{"formula": "Cs2K2BeAs2", "sg": "#166", "xc": "HSE06", "calculated smallest direct gap [eV]": 1.509}
{"formula": "TiMnRhGe", "sg": "#216", "case": "-1.6% biaxial strain in the (001) plane", "xc": "HSE06", "calculated smallest direct gap [eV]": 1.403, "energy relative to the unstrained cell [meV/atom]": 9.283, "mean in-plane stress, positive in tension [GPa]": -7.266}
{"formula": "W2Mo2Se5Te3", "sg": "P3m1", "xc": "rVV10", "calculated smallest direct gap [eV]": 0.722}
{"formula": "Sr2PtO4", "sg": "Imma", "case": "on the lattice of Ca2PtO4", "xc": "MVS", "calculated smallest direct gap [eV]": 2.078}
{"formula": "CdAl2S4 (cadmium thioaluminate)", "sg": "#111", "case": "on the lattice of MgAl2S4", "xc": "r2SCAN", "calculated smallest direct gap [eV]": 3.261, "experiment": "unstrained CdAl2S4 (tetragonal, I-4): band gap = 4.2 eV (approximate)"}
{"formula": "Li2NaAuO", "sg": "#123", "xc": "SCAN0", "calculated smallest direct gap [eV]": 2.936}
{"formula": "Cd2SiTe4", "sg": "I-42m", "case": "on the lattice of Mg2SiTe4", "xc": "PBEsol+SOC", "calculated smallest direct gap [eV]": 1.214}
{"formula": "tetragonal silicon disulfide", "sg": "#122", "case": "+1% uniaxial strain along [100]", "xc": "HSE06", "calculated smallest direct gap [eV]": 4.385}